Calculated properties

HSE06 hybrid DFT run on monoclinic hafnium oxide, F-H pair (F_O–Hᵢ) (remark: shallow levels aren't counted) finished: highest thermodynamically stable charge state = 2 e, most negative stable charge state = -2 e
HSE06 hybrid DFT run on 3C-SiC (F-43m), O on C's site next to a vacancy of Si (remark: shallow levels aren't counted) finished: highest thermodynamically stable charge state = 1 e, most negative stable charge state = -1 e
HSE06 hybrid DFT run on Si (silicon), Sb-Se pair (Sb_Si–Se_Si) (remark: shallow levels aren't counted) finished: highest thermodynamically stable charge state = 2 e, most negative stable charge state = 0 e